DFT results

Compound & Case & Theory & Remark & Result \\
\hline
amorphous In-Zn oxide (In:Zn = 1:5) & Zn atom (bonded to 4 O; 3.09 Å from the defect) at an O vacancy holding two H (charge 0; as two H on metals; the missing O was bonded to 4 Zn; nearest metals Zn at 1.7 Å, Zn at 2.0 Å, Zn at 2.1 Å, Zn at 2.6 Å and In at 3.1 Å) & HSE06 on r2SCAN geometries & such values missed their lab check; a learned potential made the glass & ⁶⁷Zn NMR quadrupolar coupling parameter C_Q 18.4 MHz \\
reaction AlH3(N(CH3)3)* → AlH3* + N(CH3)3* on Al/Sc-terminated Al3Sc(111) precovered with 6.9 Cl per nm² & periodic surface cell of 1.16 square nanometres & harmonic transition-state theory on r2SCAN+rVV10//rev-vdW-DF2 & the same calculation in rev-vdW-DF2 missed its lab check on clean surfaces' barriers; an adsorbed state may be short-lived; it may split as it lands; only an estimate, as no saddle converged; may be too fast, as any rise to the separated fragments isn't counted & log10 k$_{fwd}$ (s⁻¹) at 200 °C 5.4; log10 k$_{fwd}$ (s⁻¹) at 300 °C 6.8; log10 k$_{fwd}$ (s⁻¹) at 400 °C 7.9 \\